First-principles data

Formula, Symmetry, Method, Remark, Highest optical phonon frequency at Γ [cm^-1]
monoclinic ordered W0.5Mo0.5O2, Cm, PET-OMAD-S+D3(BJ) (machine-learned potential), without LO-TO splitting, 698
tetragonal Al2 Cu1 Ni1, P4/mmm, PBE, without LO-TO splitting, 343
rhombohedral ordered GaP0.6As0.4, R3m, MACE-MPA-0 (machine-learned potential), without LO-TO splitting, 357
monoclinic B1 C1 Ti2, P21/m, PBEsol, without LO-TO splitting, 768